DFT results

[r²SCAN+rVV10] tetragonal CuGa2AsTe2 (No. 119): centroid of the occupied As 4s PDOS (E_VBM = 0) = -11.69 eV, occupation n_4p per As atom = 3.6, centroid of the occupied As 4p PDOS (E_VBM = 0) = -3.82 eV, occupation n_5s per Te atom = 1.7, centroid of the occupied Te 5s PDOS (E_VBM = 0) = -11.92 eV, occupation n_5p per Te atom = 4.4
[r²SCAN+rVV10] triclinic C18H13BrS (No. 2): centroid of the occupied Br 4p PDOS (E_VBM = 0) = -3.04 eV
[r²SCAN+rVV10] trigonal KPbAsCl6 (No. 149): centroid of the occupied As 4s PDOS (E_VBM = 0) = -8.93 eV, occupation n_4p per As atom = 2.2, occupation n_3p per Cl atom = 5.5, centroid of the occupied Cl 3p PDOS (E_VBM = 0) = -1.92 eV
[r²SCAN+rVV10] Rb6InP3 (P1): centroid of the occupied P 3p PDOS (E_VBM = 0) = -0.66 eV
[r2SCAN meta-GGA] AgSbSe2 (C2/c): centroid of the occupied Se 4p PDOS (E_VBM = 0) = -3.29 eV
[r²SCAN+rVV10] tetragonal PbCdIn2Cl6 (No. 99): centroid of the occupied In 5s PDOS (E_VBM = 0) = -1.95 eV, occupation n_5p per In atom = 0.7, occupation n_3p per Cl atom = 5.5, centroid of the occupied Cl 3p PDOS (E_VBM = 0) = -2.24 eV
[r²SCAN+U+rVV10] MnSn3Br6Cl2 (C2/m): centroid of the occupied Br 4p PDOS (E_VBM = 0) = -2.66 eV, occupation n_3p per Cl atom = 5.4, centroid of the occupied Cl 3p PDOS (E_VBM = 0) = -3.11 eV
[r²SCAN+rVV10] AcAgTeSe (R-3m): centroid of the occupied Te 5s PDOS (E_VBM = 0) = -10.66 eV, occupation n_5p per Te atom = 4.7, centroid of the occupied Te 5p PDOS (E_VBM = 0) = -2.19 eV, occupation n_4p per Se atom = 4.5, centroid of the occupied Se 4p PDOS (E_VBM = 0) = -1.94 eV
[r²SCAN+rVV10] Cs5SbSe4Br2 (Amm2): centroid of the occupied Se 4p PDOS (E_VBM = 0) = -1.00 eV, occupation n_4p per Br atom = 5.8, centroid of the occupied Br 4p PDOS (E_VBM = 0) = -1.75 eV
[r²SCAN+rVV10] monoclinic Ba2Cu2ThSe5 (No. 12): centroid of the occupied Th 5f PDOS (E_VBM = 0) = -1.83 eV, occupation n_4p per Se atom = 5.0, centroid of the occupied Se 4p PDOS (E_VBM = 0) = -2.79 eV
[r²SCAN+rVV10] CsCuHfTe2S (Cmcm): centroid of the occupied Te 5s PDOS (E_VBM = 0) = -11.45 eV, occupation n_5p per Te atom = 4.7, centroid of the occupied Te 5p PDOS (E_VBM = 0) = -2.84 eV, occupation n_3p per S atom = 4.9, centroid of the occupied S 3p PDOS (E_VBM = 0) = -3.92 eV
[r²SCAN+rVV10] KCaSnCl5 (C2/c): centroid of the occupied Cl 3p PDOS (E_VBM = 0) = -2.44 eV
[r²SCAN+rVV10] trigonal CsAgAl2Cl8 (No. 147): centroid of the occupied Cl 3p PDOS (E_VBM = 0) = -2.41 eV
[r²SCAN+rVV10] rhombohedral Rb3NaCe3S8 (No. 166): centroid of the occupied S 3p PDOS (E_VBM = 0) = -1.34 eV
[r²SCAN+U] monoclinic Na3CeI4Br2 (No. 5): centroid of the occupied Br 4p PDOS (E_VBM = 0) = -2.31 eV
[r²SCAN+rVV10] monoclinic Pb3S2Cl2 (No. 12): centroid of the occupied Cl 3p PDOS (E_VBM = 0) = -3.17 eV
[r²SCAN+rVV10] orthorhombic CsCaGaS3 (No. 63): centroid of the occupied S 3p PDOS (E_VBM = 0) = -1.59 eV
[r²SCAN+U+rVV10] tetragonal Tl2VCl5 (No. 123): centroid of the occupied Cl 3p PDOS (E_VBM = 0) = -2.28 eV
[r²SCAN+rVV10] monoclinic NaSnBrCl2 (No. 11): centroid of the occupied Cl 3p PDOS (E_VBM = 0) = -2.81 eV
[r2SCAN meta-GGA] triclinic CaLa4Cu6S10 (No. 2): centroid of the occupied S 3p PDOS (E_VBM = 0) = -3.43 eV
[r²SCAN+rVV10] orthorhombic K2SnCl4 (potassium tetrachlorostannate(II)) (No. 65): centroid of the occupied Cl 3p PDOS (E_VBM = 0) = -2.41 eV
[r²SCAN+rVV10] RbAgScCl5 (C2/c): centroid of the occupied Cl 3p PDOS (E_VBM = 0) = -2.40 eV
[r2SCAN meta-GGA] LaVS3 (Pnma): centroid of the occupied S 3p PDOS (E_VBM = 0) = -3.16 eV
[r²SCAN+rVV10] orthorhombic Rb2InP (No. 38): centroid of the occupied P 3p PDOS (E_VBM = 0) = -1.63 eV
[r²SCAN+rVV10] rhombohedral CdGaSbTe (No. 160): centroid of the occupied Sb 5s PDOS (E_VBM = 0) = -9.27 eV, occupation n_5p per Sb atom = 3.6, centroid of the occupied Sb 5p PDOS (E_VBM = 0) = -2.42 eV, occupation n_5s per Te atom = 1.8, centroid of the occupied Te 5s PDOS (E_VBM = 0) = -11.33 eV, occupation n_5p per Te atom = 4.8
[r²SCAN+rVV10] orthorhombic Cs2TlCl5 (No. 62): centroid of the occupied Cl 3p PDOS (E_VBM = 0) = -0.93 eV
[r²SCAN+rVV10] monoclinic CrPSe2S2 (No. 12): centroid of the occupied S 3p PDOS (E_VBM = 0) = -2.69 eV
[r²SCAN+rVV10] orthorhombic CsLuZnTeSe2 (No. 63): centroid of the occupied Zn 3d PDOS (E_VBM = 0) = -6.81 eV, occupation n_5s per Te atom = 1.8, centroid of the occupied Te 5s PDOS (E_VBM = 0) = -10.93 eV, occupation n_5p per Te atom = 4.9, centroid of the occupied Te 5p PDOS (E_VBM = 0) = -2.18 eV, occupation n_4p per Se atom = 4.9
[r²SCAN+U] orthorhombic Cs2CeInBr6 (No. 59): centroid of the occupied In 5s PDOS (E_VBM = 0) = -2.49 eV, occupation n_5p per In atom = 0.8, occupation n_4p per Br atom = 5.5, centroid of the occupied Br 4p PDOS (E_VBM = 0) = -2.41 eV
[r²SCAN+rVV10] rhombohedral Sb2TeSe2 (No. 166): centroid of the occupied Te 5p PDOS (E_VBM = 0) = -2.70 eV, occupation n_4p per Se atom = 4.4, centroid of the occupied Se 4p PDOS (E_VBM = 0) = -2.99 eV
[r²SCAN+rVV10] tetragonal MnSn4Se5 (No. 79): centroid of the occupied Se 4p PDOS (E_VBM = 0) = -3.35 eV
[r²SCAN+rVV10] monoclinic RbK2BAs2 (No. 15): centroid of the occupied As 4s PDOS (E_VBM = 0) = -9.67 eV, occupation n_4p per As atom = 4.1, centroid of the occupied As 4p PDOS (E_VBM = 0) = -1.61 eV